{"compound": "Na2TlGaBr4", "space_group": "P2/m", "method": "r²SCAN+rVV10", "nearest neighbours (Na–Br) [Å]": 2.93, "nearest neighbours (Ga–Br) [Å]": 3.17, "nearest neighbours (Tl–Br) [Å]": 3.24}
{"compound": "Ba4Bi3CuO12", "space_group": "I4/mmm", "method": "r²SCAN+U", "site moments (Cu) [μB]": 0.51}